Calculated properties

[r2SCAN+rVV10] monoclinic F8O2SbTc(001) (P2_1/c), outermost layer half a plane of F, subsurface half a plane of F, O, F and TcF2, from the bulk band edges: CBM depth below vacuum = 6.69 eV
[hybrid DFT (HSE06)] tetragonal Li3NaO4Si (I4_1/a), substitutional fluorine on the oxygen site (F_O), site 16f at 0.05 0.42 0.7: (1-/1+) defect level above the top of the valence band = 5.20 eV, (1-/1+) defect level below the bottom of the conduction band = 1.27 eV
[r2SCAN on a learned potential's paths] Sr2IrPd3Sn4 (P-4m2), Sr migration by the vacancy mechanism, path: the easiest that leads in all three directions: migration energy for three-dimensional diffusion = 7.28 eV
[hybrid DFT (HSE06)] cubic indium oxide, hydrogen interstitial neighboring a vacant oxygen site (H_i–Va_O) (remark: the atom fills the vacancy; shallow levels aren't counted): lowest stable charge state q_min = 1 e
[r2SCAN with HSE06 band edges] tetragonal barium calcium tungstate (Ba2CaWO6) (I4/m), substitutional potassium on the barium site (K_Ba), in the growth that favours it most: formation energy for EF in the middle of the band gap = -0.07 eV
[DFT (r2SCAN)] tetragonal Al2CoMn(100) (P4/mmm), outermost layer half a plane of Al, subsurface MnCo: vacuum work function = 4.08 eV
[RPA+ on r2SCAN's orbitals] gallium phosphide (GaP), Ru_i diffusion, zinc-blende, doubly positive (remark: At the highest saddle the closed shell isn't the lowest electronic state; If the spin changes on the way, to 2 unpaired electrons, the barrier in r2SCAN in the smaller cell could be as low as 1.57 eV; r2SCAN's gap at that k-point is only 0.33 eV in one structure, and the RPA is unsure at small gaps): migration barrier in all three dimensions = 1.81 eV
[DD-RSH-CAM] ilmenite-type magnesium metasilicate, vacant oxygen site (Va_O): (1+/2+) defect level above the top of the valence band = 5.54 eV, (1+/2+) defect level below the bottom of the conduction band = 4.66 eV, (0/1+) defect level above the top of the valence band = 5.77 eV, (0/1+) defect level below the bottom of the conduction band = 4.44 eV, (1-/0) defect level above the top of the valence band = 9.02 eV, (1-/0) defect level below the bottom of the conduction band = 1.18 eV
[DFT (r2SCAN)] Pt2Al (Pnma), (001) surface, ending in Pt over Al: half the trace of the surface stress tensor (tensile positive) = 1.6 N/m
[r2SCAN with HSE06 band edges] Ag2BeSiSe4 (I-4), Be vacancy (remark: further charges may be stable): unpaired electron number in the q = 0 state = 2, unpaired electron number in the q = -1 state = 1, unpaired electron number in the q = -2 state = 0.00
[r2SCAN with HSE06 band edges] orthorhombic BiCuPdSe3 (P2_12_12_1), vacant copper site (Va_Cu), in the growth that favours it most: formation energy for EF in the middle of the band gap = 0.58 eV
[r2SCAN+rVV10 with HSE06 band edges] K3PaSn2S6 (C2/m), Pa on Sn's site (remark: further charges may be stable): unpaired electron number in the q = +3 state = 0.00, unpaired electron number in the q = +2 state = 1, unpaired electron number in the q = 0 state = 3